crystal	symmetry	theory	density [g cm⁻³]	E$_{compound}$ − E$_{competing}$ phases [meV per atom]	cohesive energy of the solid [eV/atom]	total DOS at the Fermi energy [per eV per atom]
GeTaSe$_{4}$	Pnnm	r2SCAN+rVV10	6.03	45	4.44	0.20